DFT results

formula  system  theory  remark  solute segregation energy from a bulk interstitial position in NiSi (negative for binding) [eV]
interstitial N at the (111) twin boundary in MnP-type NiSi  most stable interstitial site, one solute atom per 1.14 nm²  DFT (r2SCAN)  not checked against measurements  -1.10